DFT results

orthorhombic V2TaNbO8 (Imm2, no. 44) (-2.4% strain along [010], no Poisson relaxation) was studied in PBE, where its magnetic moment equals 0.33 μB/atom. Within PBEsol, MoNbTi2O8 (C2/m) (-3% biaxial strain in the (010) plane, other dimensions held) is found to have a magnetic moment of 0.14 μB/atom. Within r2SCAN, orthorhombic Sr4VCr6O16 (Imm2, no. 44) is found to have a magnetic moment of 0.04 μB/atom. tetragonal TaCrN2 (P4/mmm, no. 123) was studied in optB86b-vdW, where its magnetic moment equals 0.57 μB/atom. Within LDA, Ba2MnVO6 (Pmm2) is found to have a magnetic moment of 0.34 μB/atom. ReFe3Ge8 (C222) was studied in r2SCAN, where its magnetic moment equals 0.40 μB/atom. Within PW91, rhombohedral VCr2AlO6 (R3, no. 146) ((0001) in-plane biaxial strain of -2%) (remark: not the ground state) is found to have a magnetic moment of 0.80 μB/atom. orthorhombic MnCoPdNi (Pmm2, no. 25) ((010) in-plane biaxial strain of +2%) was studied in r2SCAN, where its magnetic moment equals 1.72 μB/atom. Within PBEsol, tetragonal Mn3Ru3In2C2 (P4mm, no. 99) is found to have a magnetic moment of 0.71 μB/atom. CeGa3B3 (R3m) was studied in PBEsol, where its magnetic moment equals 0.16 μB/atom. Within PBEsol, cubic PdFe (Pm-3m, no. 221) (fixed CoFe cell) is found to have a magnetic moment of 1.61 μB/atom. In experiments on unstrained PdFe (disordered fcc, Fm-3m), the saturation moment per atom is 1.5 μB (298 K, atomically disordered). Within WC, monoclinic MnFeAlAs (P21, no. 4) (+2% axial strain in the [100] direction) is found to have a magnetic moment of 0.79 μB/atom.